First-principles data

* ScAg2In (space group Fm-3m): r²SCAN net magnetization 0.00 μB/atom